At the r2SCAN level, ScZr2Ru in P4mm shows a plasma frequency of 3.23 eV, a rms Fermi velocity of 3.48 ×10⁵ m/s, a resistivity times mean free path of 17.6 ×10⁻¹⁶ Ω m², a lowest plasma frequency of 2.46 eV, a highest plasma frequency of 3.55 eV and a resistivity times mean free path along best axis of 14.8 ×10⁻¹⁶ Ω m².

According to r2SCAN, Sc2NiSi in Amm2 has a plasma frequency of 3.36 eV, a rms Fermi velocity of 3.80 ×10⁵ m/s, a resistivity times mean free path of 17.4 ×10⁻¹⁶ Ω m², a lowest plasma frequency of 1.34 eV, a highest plasma frequency of 5.25 eV and a resistivity times mean free path along best axis of 7.62 ×10⁻¹⁶ Ω m².